First-principles data

Task: estimate the DFT-HSE06 result for Na2GaAlO4 (I-4).
Answer: harmonic mean of the directional hole effective masses 2.708 m_e

Task: estimate the SOGGA11 result for Sr4Nb3SbO14 (Cm) (remark: doubtful).
Answer: harmonic mean of the directional hole effective masses 2.048 m_e

Q: What does DFT (LDA) give for Ga6PAs5 (C2)?
A: The harmonic mean of the directional hole effective masses is 0.063 m_e.

Task: estimate the MS2 result for tolovkite (IrSbS) (P213).
Answer: harmonic mean of the directional hole effective masses 0.469 m_e

Q: What does DFT-r2SCAN give for Ba2AuN (R-3m) (remark: doubtful)?
A: The harmonic mean of the directional hole effective masses is 0.545 m_e.

Q: What does r2SCAN+D3(BJ) give for Rb2AuCl (R-3m)?
A: The harmonic mean of the directional hole effective masses is 2.742 m_e.

Task: estimate the DFT-PBEsol result for CsKCd2P2 (C2/m).
Answer: harmonic mean of the directional hole effective masses 0.083 m_e

Task: estimate the DFT-PBEsol result for MgGa2GeN4 (Pmm2).
Answer: harmonic mean of the directional hole effective masses 1.227 m_e and median photon energy hν for optical transitions 6.994 eV

Q: What does DFT-PBEsol give for CdMg2ZnS4 (C2)?
A: The harmonic mean of the directional hole effective masses is 0.511 m_e.

Task: estimate the LDA (VWN) result for an atomically thin sheet of LaH2I (P-3m1) (2-layer-thick film).
Answer: harmonic mean of the directional hole effective masses 1.132 m_e

Task: estimate the DFT-PBEsol result for Li2MgZrS4 (P2/m).
Answer: harmonic mean of the directional hole effective masses 0.680 m_e, G_VRH 37.03 GPa, Hill Young's modulus EH 91.33 GPa, maximum zone-centre vibrational frequency of the computational cell 359.9 1/cm, Poisson's ratio νH in the Hill approximation 0.233 and polycrystalline longitudinal elastic wave velocity vl 5.876 km/s

Task: estimate the AM05 result for KRbCa2As2 (P4mm).
Answer: harmonic mean of the directional hole effective masses 1.067 m_e

Q: What does DFT-r2SCAN give for Ba3Hf2O7 (I4/mmm) (remark: doubtful)?
A: The harmonic mean of the directional hole effective masses is 1.457 m_e.

Q: What does r2SCAN+rVV10 give for BaSnNb2O8 (C2/m)?
A: The harmonic mean of the directional hole effective masses is 1.738 m_e.

Q: What does DFT-r2SCAN give for LiSnPbCl5 (P1) (remark: doubtful)?
A: The harmonic mean of the directional hole effective masses is 1.263 m_e.

Task: estimate the r2SCAN+D3(BJ) result for Sb2SeTe2 (P-1) (remark: doubtful: the gap is so narrow that the bands may be inverted).
Answer: harmonic mean of the directional hole effective masses 0.109 m_e

Task: estimate the SCAN+rVV10 result for K4InBr5 (I4/m).
Answer: harmonic mean of the directional hole effective masses 0.831 m_e

Q: What does DFT-r2SCAN give for Zn2CdHgTeSe3 (Cm)?
A: The harmonic mean of the directional hole effective masses is 0.181 m_e and the E_mix (ref. Zn2CdHgSe4 and Zn2CdHgTe4, both I-42m) is 9.595 meV/atom.

Q: What does DFT-r2SCAN give for CsTiTe2 (C2/c) (remark: doubtful)?
A: The harmonic mean of the directional hole effective masses is 4.410 m_e.

Q: What does LAK give for BaHfAs2O8 (C2/m) (remark: doubtful)?
A: The harmonic mean of the directional hole effective masses is 3.658 m_e.

Q: What does DFT (LDA) give for Cs2K2CdAsP (R3m)?
A: The harmonic mean of the directional hole effective masses is 1.142 m_e and the E_mix (ref. Cs2K2CdP2 and Cs2K2CdAs2, both R-3m) is 0.751 meV/atom.

Q: What does r2SCAN+D3(BJ) give for CuBiSeTe (R-3m)?
A: The harmonic mean of the directional hole effective masses is 0.376 m_e.

Q: What does DFT-PBEsol give for HgZn4SeTe4 (Cm)?
A: The harmonic mean of the directional hole effective masses is 0.383 m_e, the G_VRH is 22.23 GPa, the Hill Young's modulus EH is 58.10 GPa, the Poisson's ratio νH in the Hill approximation is 0.307 and the polycrystalline longitudinal elastic wave velocity vl is 3.568 km/s.

Task: estimate the DFT-r2SCAN result for BaSrCa6Se8 (Imm2).
Answer: harmonic mean of the directional hole effective masses 0.469 m_e and E_mix (ref. BaCa3Se4 and SrCa3Se4, both Imma) 4.159 meV/atom

Q: What does DFT-PBEsol give for boron subphosphide (R-3m)?
A: The harmonic mean of the directional hole effective masses is 0.718 m_e and the maximum zone-centre vibrational frequency of the computational cell is 1057 1/cm.

Task: estimate the DFT-PBEsol result for wolframite-type GaTaO4 (P2/c) (remark: doubtful).
Answer: harmonic mean of the directional hole effective masses 2.074 m_e

Task: estimate the optB86b-vdW result for Hg3InGa2Te3I3 (P31m).
Answer: harmonic mean of the directional hole effective masses 0.299 m_e

Q: What does DFT-r2SCAN give for LiTaCoGa (F-43m)?
A: The harmonic mean of the directional hole effective masses is 0.492 m_e.

Task: estimate the DFT-r2SCAN result for Cs4TeSSe4 (Cm).
Answer: harmonic mean of the directional hole effective masses 2.574 m_e

Task: estimate the DFT (LDA) result for ZrS2I2 (P-1).
Answer: harmonic mean of the directional hole effective masses 1.524 m_e

Task: estimate the mBJ result for Sr5PbTe6 (P-31m) (remark: doubtful).
Answer: harmonic mean of the directional hole effective masses 0.635 m_e

Q: What does HSE06+D3 give for SnGeS2Se2 (P1) (remark: doubtful)?
A: The harmonic mean of the directional hole effective masses is 0.558 m_e.